Simulation summary

Calculations on Y₅ScAl₃ (P6̄2m) with r2SCAN yield a ⟨q_Bader⟩(Y) of 1.20 e, a ⟨q_Bader⟩(Sc) of 0.89 e and a ⟨q_Bader⟩(Al) of -2.30 e.
With r2SCAN, we obtain for Y₁₁Mg₉Pd₄ (Cmmm) a ⟨q_Bader⟩(Mg) of -0.26 e.
With r2SCAN, we obtain for CrAs₂F (P1̄) a ⟨q_Bader⟩(Cr) of 1.34 e, a ⟨q_Bader⟩(As) of -0.28 e and a ⟨q_Bader⟩(F) of -0.78 e.
With r2SCAN, we obtain for Na₄Ce₃TbS₈ (R3̄m) a ⟨q_Bader⟩(Na) of 0.87 e, a ⟨q_Bader⟩(Ce) of 1.87 e, a ⟨q_Bader⟩(Tb) of 1.97 e and a ⟨q_Bader⟩(S) of -1.38 e.
Calculations on C16H12N4O2S (P-1) with r2SCAN+rVV10 yield a ⟨q_Bader⟩(C) of 0.16 e and a ⟨q_Bader⟩(H) of 0.04 e.
Calculations on KF₅ (P1̄) with r2SCAN yield a ⟨q_Bader⟩(K) of 0.93 e and a ⟨q_Bader⟩(F) of -0.19 e.
Calculations on PuNI (P4/nmm) with r2SCAN+rVV10 yield a ⟨q_Bader⟩(Pu) of 2.03 e, a ⟨q_Bader⟩(N) of -1.43 e and a ⟨q_Bader⟩(I) of -0.59 e.
Calculations on Ba2MgAu (R3m) with r2SCAN+rVV10 yield a ⟨q_Bader⟩(Ba) of 0.80 e, a ⟨q_Bader⟩(Mg) of 0.85 e and a ⟨q_Bader⟩(Au) of -2.44 e.
With r2SCAN+rVV10, we obtain for C9H8O2S (P21) a ⟨q_Bader⟩(C) of -0.07 e and a ⟨q_Bader⟩(H) of 0.10 e.
With r2SCAN, we obtain for Mg₃CoPd₁₂ (P4/mmm) a ⟨q_Bader⟩(Mg) of 1.62 e, a ⟨q_Bader⟩(Co) of 0.62 e and a ⟨q_Bader⟩(Pd) of -0.46 e.
With r2SCAN, we obtain for MgTi₄SnC₂ (P6̄m2) a ⟨q_Bader⟩(C) of -2.28 e.
Calculations on Fe5Al4Si (P4/mmm) with r2SCAN yield a ⟨q_Bader⟩(Fe) of -1.18 e, a ⟨q_Bader⟩(Al) of 1.37 e and a ⟨q_Bader⟩(Si) of 0.45 e.
Calculations on Na₄Rh₃VS₈ (R3̄m) with r2SCAN yield a ⟨q_Bader⟩(Na) of 0.86 e, a ⟨q_Bader⟩(Rh) of 0.64 e, a ⟨q_Bader⟩(V) of 1.56 e and a ⟨q_Bader⟩(S) of -0.86 e.
Calculations on CeYPt2 (Amm2) with r2SCAN yield a ⟨q_Bader⟩(Ce) of 1.50 e, a ⟨q_Bader⟩(Y) of 1.75 e and a ⟨q_Bader⟩(Pt) of -1.62 e.
With r2SCAN+rVV10, we obtain for C7H8AuBrN2 (P-1) a ⟨q_Bader⟩(H) of 0.09 e.
With r2SCAN+U, we obtain for FrCuMnF₆ (P1̄) a ⟨q_Bader⟩(Fr) of 0.96 e, a ⟨q_Bader⟩(Cu) of 1.44 e, a ⟨q_Bader⟩(Mn) of 2.04 e and a ⟨q_Bader⟩(F) of -0.74 e.